Calculated properties

r²SCAN predicts that orthorhombic CHf3N3Nb [Amm2] has a volume of 11.6 Å^3/atom.